1. bare Cu(111) versus amorphous SiO2 with 4.1 OH per nm², initial uptake of tetrakis(ethylmethylamido)hafnium after the inhibitor butylphosphonic acid (100 Pa; a full layer wherever it stays), precursor at 10 Pa: transition-state theory on rev-vdW-DF2//r2SCAN+rVV10 (no better than guessing on published processes) (remark: this method missed its lab check on sticking probabilities; first steps on ideal surfaces, not a film's selectivity; one patch of a glass that a learned potential made; the slab has a lower form; this approach missed its lab check on selectivity; uptake on Cu(111) is rough; uptake on SiO2 is rough) log10 of the uptake rate on Cu(111) over that on SiO2 (150 °C) -32.7, log10 of the uptake rate on Cu(111) over that on SiO2 (250 °C) -25.8, log10 of the uptake rate on Cu(111) over that on SiO2 (350 °C) -21.1